With r2SCAN+rVV10 shifted to the HSE06 gap, we obtain for Bi6SnSe10 (space group R-3m) a long-wavelength refractive index of 4.24, an electronic part of the relative permittivity (εel) of 18.0, a n(589 nm) of 5.59, an optical birefringence (λ → ∞) of 0.184, a Δn(589 nm) of 0.883 and an absorption threshold for vertical transitions at α = 1 μm⁻¹ of 1.16 eV.
With r2SCAN+rVV10 shifted to the HSE06 gap, we obtain for lead sulphide (space group Pnma) a long-wavelength refractive index of 3.35, an electronic part of the relative permittivity (εel) of 11.2, a n(589 nm) of 4.24, an optical birefringence (λ → ∞) of 0.270, a Δn(589 nm) of 0.621 and an absorption threshold for vertical transitions at α = 1 μm⁻¹ of 1.83 eV. As measured, PbS (Fm-3m) has a refractive index of 4.29 (at 619.9 nm). As measured, PbS (NaCl type, Fm-3m) has an electronic permittivity of 18.4 (77 K).